DFT results

Compound; System; Method; Remark; Result
Sn substituting for Ru at the Σ5 (310)[001] symmetric tilt grain boundary in RuAl with the CsCl structure; area per solute atom of 0.84 nm²; r2SCAN; not checked against measurements; E_seg at the most stable segregation site, relative to a substitutional site in bulk RuAl (negative if bound) -0.87 eV
Cu substituting for Al at the coincidence interface of RuAl(110) with N-terminated TiN(111); substituting on the most open Al site, one solute atom per 1.64 nm², matched at 13:21 surface cells, rotated by 11.3°, TiN strained by 1.7% and -1.2%; r2SCAN; "not checked against measurements; an idealized interface, with no sites tried inside the TiN"; bulk-to-segregation-site energy difference for the solute, substitutional in bulk RuAl as reference (negative = exothermic segregation) -0.05 eV
Al-site Mn at the coincidence interface of RuAl(110) on O-terminated α-quartz SiO2(0001); solute coverage 1 atom per 1.26 nm², 10:6 coincidence cell, 0° rotation, SiO2 strained 1.1% and -1%; RPBE; "not checked against measurements; an idealized interface, with no sites tried inside the SiO2; the partner has distorted; the host has moments that may be an artifact; the interface was relaxed in a higher electronic state"; E_seg at the most stable segregation site, relative to a substitutional site in bulk RuAl (negative if bound) 0.18 eV
Cu substituting for Al at the RuAl(110)/Si-terminated 3C-SiC(111) coincidence interface; substituting on the most compressed Al site, one solute atom per 1.64 nm², matched at 13:20 surface cells, rotated by 16.1°, SiC strained by 0.8% and -1.3%; r2SCAN; "not checked against measurements; an idealized interface, with no sites tried inside the SiC; the host has moments that may be an artifact"; bulk-to-segregation-site energy difference for the solute, substitutional in bulk RuAl as reference (negative = exothermic segregation) -0.08 eV